DFT results

1. In-Ga-Zn oxide (amorphous, 1:1:4 metal atomic ratio), Ga atom (neighbours O at 1.83, 1.84, 1.84 and 1.87 Å; nearest metal Zn at 3.07 Å), defect-free, quenched sample 5: HSE06 ΔSCF on r²SCAN geometries (remark: not checked against measurements; a learned potential made the glass) core-electron binding energy shift ΔCEBE of Ga 2p from the Ga mean in the defect-free film 0.16 eV